First-principles data

* rock-salt SnSe [Fm-3m], neutral Se-on-Sn antisite, 32-atom cell: DFT-PBEsol average outward movement of the atoms coordinating the defect site 0.055 Å, maximum host-atom displacement 0.055 Å
* N$_{3}$NbTa$_{2}$ [Pmc2$_{1}$], neutral antisite Nb on the Ta sublattice (3-fold site), 24-site supercell: DFT-PBE average outward movement of the atoms coordinating the defect site 0.007 Å, maximum host-atom displacement 0.010 Å
* ordered MoSe$_{0.25}$Te$_{1.75}$ [P3m1], neutral Te vacancy (site 1 of 7), 36-site supercell: rev-vdW-DF2 average outward movement of the atoms coordinating the defect site 0.190 Å, maximum host-atom displacement 0.295 Å
* AlP [I-4m2], neutral Al vacancy, 32-atom supercell at -2% (001) epitaxial strain: DFT-PBEsol average outward movement of the atoms coordinating the defect site -0.258 Å, maximum host-atom displacement 0.336 Å
* HfN$_{3}$Ti$_{2}$ [P-3m1], neutral antisite Hf on the Ti sublattice, 24-site supercell: DFT-PBEsol average outward movement of the atoms coordinating the defect site 0.035 Å, maximum host-atom displacement 0.046 Å
* wurtzite AsIn, neutral In vacancy, 36-atom supercell at -3% (0001) epitaxial strain: DFT-PBE average outward movement of the atoms coordinating the defect site -0.410 Å, maximum host-atom displacement 0.431 Å
* ordered Si$_{0.5}$Ge$_{0.5}$ [R-3m], neutral antisite Ge on the Si sublattice, 64-site supercell: DFT-PBEsol average outward movement of the atoms coordinating the defect site 0.037 Å, maximum host-atom displacement 0.039 Å
* HgS [P6$_{3}$mc], neutral Hg vacancy (site 3 of 3), 36-site supercell: DFT-PBE average outward movement of the atoms coordinating the defect site -0.093 Å, maximum host-atom displacement 0.235 Å
* WMoSe3Te [P3m1], neutral Se vacancy (site 3 of 3), 24-atom cell: PBE+D3(BJ) average outward movement of the atoms coordinating the defect site -0.057 Å, maximum host-atom displacement 0.072 Å
* ordered Mg$_{0.5}$Zn$_{0.5}$Se [P3m1], neutral antisite Zn on the Mg sublattice (site 2 of 3), 36-site supercell: DFT-PBEsol average outward movement of the atoms coordinating the defect site -0.093 Å, maximum host-atom displacement 0.106 Å
* C$_{2}$CrTi [R-3m], neutral Ti vacancy, 28-site supercell: DFT-PBEsol average outward movement of the atoms coordinating the defect site -0.023 Å, maximum host-atom displacement 0.176 Å
* Ag$_{2}$Al$_{3}$Co [P3m1], neutral Ag vacancy (next to 6 Ag, 3 Al and 3 Co), 24-site supercell: DFT-PBEsol average outward movement of the atoms coordinating the defect site -0.076 Å, maximum host-atom displacement 0.295 Å